Q: What does r²SCAN+D3(BJ) give for monoclinic MoS2Se2W (No. 6)?
A: The avg. distance from Mo to its 6 NNs is 2.475 Å.

Q: What does DFT-PBEsol give for triclinic Mo2O8TiV (No. 2)?
A: The avg. distance from Mo to its 6 NNs is 1.970 Å.

Task: estimate the DFT-PBE result for monoclinic Al2MoN6W3 (No. 8).
Answer: avg. distance from Mo to its 6 NNs 2.215 Å and avg. distance from Al to its 6 NNs 2.082 Å

Task: estimate the DFT-PBEsol result for MoWO6 (P-1).
Answer: avg. distance from Mo to its 6 NNs 1.923 Å

Q: What does DFT-PBE give for monoclinic HfMo2O8Ti (No. 3)?
A: The avg. distance from Mo to its 6 NNs is 2.028 Å.

Q: What does PBE+D3(BJ) give for Re3MoS3Se2Te3 (Cm)?
A: The avg. distance from Mo to its 6 NNs is 2.517 Å and the avg. distance from Re to its 6 NNs is 2.572 Å.

Task: estimate the DFT-PBEsol result for orthorhombic Mo2TaW2Y (No. 44).
Answer: avg. distance from Mo to its 6 NNs 2.669 Å

Task: estimate the DFT-PBE result for Sr4MoRuO8 (Cmmm).
Answer: avg. distance from Mo to its 6 NNs 1.963 Å

Q: What does DFT-PBE give for HfZrMo2W2 (Imm2)?
A: The avg. distance from Mo to its 6 NNs is 2.688 Å.

Q: What does rev-vdW-DF2 give for monoclinic Mo2Pt2SSe4Te3 (No. 6)?
A: The avg. distance from Mo to its 6 NNs is 2.639 Å and the avg. distance from Pt to its 6 NNs is 2.609 Å.

Task: estimate the DFT-PBEsol result for MoW2O9 (Cmmm).
Answer: avg. distance from Mo to its 6 NNs 1.897 Å

Task: estimate the rev-vdW-DF2 result for monoclinic Mo4SSe4Te3 (No. 6).
Answer: avg. distance from Mo to its 6 NNs 2.598 Å

Q: What does DFT-PBEsol give for monoclinic C6HfMo2Ta2W (No. 6)?
A: The avg. distance from Mo to its 6 NNs is 2.204 Å and the avg. distance from W to its 6 NNs is 2.192 Å.

Q: What does PBE+D3(BJ) give for monoclinic Mo3ReS5Se3 (No. 6)?
A: The avg. distance from Mo to its 6 NNs is 2.459 Å and the avg. distance from Re to its 6 NNs is 2.417 Å.